{"formula": "WMoS4", "sg": "P-6m2, no. 187", "case": "(0001) plane strained biaxially by +4.5%, remaining dimensions unchanged", "xc": "GFN1-xTB (tight binding)", "remark": "doubtful: it relaxed to a cell whose proportions differ from the given one's by over 8%", "ΔE vs. the undeformed cell [meV atom⁻¹]": 44.14, "⟨σ∥⟩ (tension positive) [GPa]": 8.333}
{"formula": "rock-salt barium oxide", "sg": "Fm-3m, no. 225", "case": "(001) in-plane biaxial strain of +1.2%", "xc": "GGA-PBEsol", "ΔE vs. the undeformed cell [meV atom⁻¹]": 2.616, "⟨σ∥⟩ (tension positive) [GPa]": 1.638}
{"formula": "Hg2GeSiAs4", "sg": "I-4, no. 82", "case": "uniaxially strained by -1% along [001]", "xc": "HSE", "ΔE vs. the undeformed cell [meV atom⁻¹]": 0.457, "uniaxial stress σ (positive in tension) [GPa]": -0.580}
{"formula": "Ba2IrO4", "sg": "I4/mmm", "case": "+1% biaxial strain in the (110) plane, other dimensions held", "xc": "PET-MAD-S 1.6 (machine-learned potential)", "ΔE vs. the undeformed cell [meV atom⁻¹]": 2.539, "⟨σ∥⟩ (tension positive) [GPa]": 2.527}
{"formula": "B2 MnPd", "sg": "Pm-3m", "case": "+1.8% shear strain between [110] and [001]", "xc": "MACE-MPA-0 (machine-learned potential)", "remark": "not the ground state", "ΔE vs. the undeformed cell [meV atom⁻¹]": 1.369, "shear stress σs [GPa]": 1.605}
{"formula": "AgBiOSe", "sg": "P4/nmm", "case": "+1.5% biaxial strain in the (110) plane", "xc": "GGA-PBEsol", "ΔE vs. the undeformed cell [meV atom⁻¹]": 3.783, "⟨σ∥⟩ (tension positive) [GPa]": 2.125}
{"formula": "CdI2-type SiS2", "sg": "P-3m1", "case": "+1.2% shear strain between [11-20] and [0001]", "xc": "optB88-vdW", "ΔE vs. the undeformed cell [meV atom⁻¹]": 0.095, "shear stress σs [GPa]": 0.129}
{"formula": "CdZnSe2", "sg": "P-4m2, no. 115", "case": "(001) in-plane biaxial strain of +1%", "xc": "r²SCAN", "ΔE vs. the undeformed cell [meV atom⁻¹]": 0.589, "⟨σ∥⟩ (tension positive) [GPa]": 0.545}
{"formula": "Zn5S2Se2Te", "sg": "R3m, no. 160", "case": "(10-10) in-plane biaxial strain of -1.5%", "xc": "DFT-LDA", "ΔE vs. the undeformed cell [meV atom⁻¹]": 3.938, "⟨σ∥⟩ (tension positive) [GPa]": -1.979}
{"formula": "hexagonal gallium(III) sulfide", "case": "(11-20) in-plane biaxial strain of -1%", "xc": "GGA-PBEsol", "ΔE vs. the undeformed cell [meV atom⁻¹]": 1.220, "⟨σ∥⟩ (tension positive) [GPa]": -0.930}
{"formula": "perovskite potassium tantalate", "case": "uniaxially strained by +2% along [111]", "xc": "GGA-PBEsol", "ΔE vs. the undeformed cell [meV atom⁻¹]": 3.986, "uniaxial stress σ (positive in tension) [GPa]": 5.058}
{"formula": "Cs2GeF2Cl4", "sg": "I4/mmm", "case": "+2% biaxial strain in the (001) plane", "xc": "GGA-PBEsol", "ΔE vs. the undeformed cell [meV atom⁻¹]": 0.881, "⟨σ∥⟩ (tension positive) [GPa]": 0.243}